Computed values

N12-SX run on SnPbS₂, (101̄0)-cut slab, ~8 Å thick ({211} of the parent cubic lattice), outermost Pb replaced by Zn finished: computed band gap = 1.03 eV